DFT results

[PBEsol+DMFT] L10 NiPt [P4/mmm]: largest paramagnetic-state d-shell local moment at long times = 0.301 Bohr magnetons, instantaneous d-shell moment (maximum over sites) = 1.061 Bohr magnetons
[DFT-PBEsol] YAuGa6 [P4/mmm], neutral carbon at an interstitial site, relative to the pure elements, supercell of 32 atoms: formation energy E_f = 5.18 eV
[optB88-vdW] As2Se3 [C2/m], sodium substitutional on arsenic (6-fold site), 1 of 12 replaced (remark: doubtful: it includes the strain energy of another functional's geometry): energy of substitution = -0.41 eV
[DFT-r2SCAN] Cr5Co [Cmmm], (100) surface, 4.0 Å film (remark: doubtful: the cells may be in different spin or electronic states, so their differences needn't come from the stated change): work function = 4.79 eV
[r2SCAN+SOC] CaMgYZn [F-43m], copper substitutional on zinc, 1 of 8 replaced: energy of substitution = 0.68 eV
[BEEF-vdW] GaAl5P4As2 [P3m1], neutral Ga-on-P antisite (site 1 of 4), 36-atom cell (remark: doubtful: the moment doesn't fit the electron count, so bands are partly filled on this k-mesh): cell spin magnetic moment = 1.75 Bohr magnetons, largest single-site spin moment (m_max) = 0.292 Bohr magnetons
[vdW-DF3-opt1] CsCaBr3(100) [Cmcm], thickness t = 8.6 Å: computed bandgap = 3.39 eV
[GW (G0W0@r2SCAN)] baddeleyite-type TaNO: computed largest spacing between adjacent energy levels near the Fermi level = 2.860 eV, computed highest occupied to lowest unoccupied eigenvalue gap = 2.860 eV [measured: band gap 2.4 eV (powder, metal-loaded photocatalyst)]
[DFT-PBEsol] Nb4Ni(010) [Fmmm], thickness t = 6.4 Å: N(E) within ~0.2 eV of EF = 1.174 states/eV per atom
[PET-OMAD-S (machine-learned potential)] Zr3Ir2NiZnAl2 [Cm], tantalum substitutional on zirconium (site 1 of 2), 1 of 9 replaced: energy of substitution = 0.84 eV
[HSE06+D3(BJ)] Hf2SnSe6 [C2/m], neutral Se interstitial, 27-atom cell: computed largest spacing between adjacent energy levels near the Fermi level = 0.335 eV, computed highest occupied to lowest unoccupied eigenvalue gap = 0.000 eV
[DFT-r2SCAN] PtNi2Cu3Al6 [P4mm], Pd substituting for Ni (site 1 of 2), 1 in 8: cell length a = 2.938 angstrom, length of lattice vector c = 17.91 angstrom, mean dopant–neighbour distance over the 14 closest atoms = 2.713 angstrom, relative change in mean atomic volume = 0.959 %
[PET-MAD-S 1.6 (machine-learned potential)] V2Rh3 [Immm]: bulk modulus B0 = 210 GPa
[HSEsol] In2Ga2SSe3 [Pm], 2D form, 2-layer: computed smallest direct gap = 2.041 eV
[DFT-PBEsol] TiAuZnGa [Pmmm], neutral vacancy on the gold sublattice, relative to the pure elements, supercell of 32 atoms: formation energy E_f = 1.88 eV
[DFT-r2SCAN] SnAl4O7 [Pmn21], Bi substituting for Sn, 1 in 4 (remark: doubtful: the cell isn't fully relaxed): cell spin magnetic moment = 1 Bohr magnetons, largest single-site spin moment (m_max) = 0.182 Bohr magnetons